DFT results

compound, system, method, remark, Eb per interface [meV/Å^2]
5-layer WSe2 slab with the stacking sequence AbA BcB AbA BcB AbA, "atomic planes listed from the bottom, A/B/C for anions and a/b/c for cations", rev-vdW-DF2, not checked against measurements; sensitive to the choice of valence shells, 22.48